compound	space group	case	method	result
Ba2HI2F	P-4m2, tetragonal	T = 300 K	r²SCAN+rVV10	50% thermal conductivity accumulation frequency 51 cm-1; 90% thermal conductivity accumulation frequency 84 cm-1
MgAlO(PO4)	P2_1/c, monoclinic	-	r2SCAN	conduction-band Fröhlich electron–phonon coupling constant 2.14; stabilisation energy of the electron polaron 177 meV; conduction-band polaron mass 0.75 m₀; hole Fröhlich coupling constant 7.85; mean polar LO phonon energy 81 meV
Cu3Al	Pmmn, orthorhombic	-	r2SCAN	percent change in lattice parameter a per 1% change in volume 0.32; per cent change in b-axis length for a unit-cell volume change of 1 per cent 0.33; axial strain εc (%) at a volume strain of 1% 0.35
MgScO(BO3)	Pmc21	-	r2SCAN	ε_inf 3.30; ε_ion 8.53; index of refraction (n) 1.82; optical anisotropy Δn 0.066; below-gap reflectance 0.084; electronic polarisability 7.42 Å³ per formula unit
Ba4Zr3TiO12	I4mm	-	r2SCAN	(∂Eg/∂T)_V at 300 K -0.13 meV/K; band gap ZPR at fixed lattice parameters -432 meV; phonon-induced band gap shift at 300 K (fixed lattice, including zero-point motion) -409 meV
2H-lanthanum(II) bromide	-	-	r²SCAN+rVV10	mean on-site force constant Φii of La 120 N/m; mean on-site force constant Φii of Br 59 N/m
RhNbO4	I4_1md, tetragonal	-	r2SCAN	largest squared electromechanical coupling factor for thickness-shear vibration 4.0 %; maximum clamped-film piezoelectric constant e31,f 1.71 C/m2; largest energy harvesting figure of merit e31,f²/ε 8.3 GPa
wurtz-stannite Cu2CdSiS4	-	electron transport	HSE06 + spin-orbit coupling	peak relaxation-time-normalized power factor at 900 K with S at least 100 μV K⁻¹ in absolute value 9.9 ×10¹⁰ W/(m K² s)
ZnAuF6	P2_1/c, monoclinic	T = 300 K	r2SCAN	lattice thermal conductivity (κl) along [100] 3.5 W/mK; κ_lat (b axis) 4.0 W/mK; lattice thermal conductivity along the c axis 3.4 W/mK
Ba2PtCu	R3m, rhombohedral	-	PBEsol + spin-orbit coupling	phonon energy at 50% accumulation of the 77 K electrical resistivity 7.5 meV
MgVO3	Pnma	-	r²SCAN+U	vibrational free energy F_vib at T = 50 K 71 meV/atom; vibrational free energy F_vib at T = 100 K 70 meV/atom; vibrational free energy F_vib at T = 200 K 63 meV/atom; vibrational free energy F_vib at T = 298 K 50 meV/atom; vibrational free energy F_vib at T = 600 K -27 meV/atom; vibrational free energy F_vib at T = 1000 K -183 meV/atom
zeta′-Au5Sn	-	-	PBEsol + spin-orbit coupling	ρ (I ∥ a) at 300 K 16 μΩ-cm; electrical resistivity along the c axis at 300 K 19 μΩ-cm